Calculated properties

- Sr12Bi11Cu12CmS36 [No. 6]: r2SCAN meta-GGA volume 22.8 Å³ per atom
- CuLaGeN [No. 129]: r2SCAN meta-GGA volume 16.6 Å³ per atom
- BiRu4Hf3 [No. 229]: r2SCAN+rVV10 volume 16.9 Å³ per atom
- Al15Hg2Ag15O32 [No. 12]: r2SCAN meta-GGA volume 11.3 Å³ per atom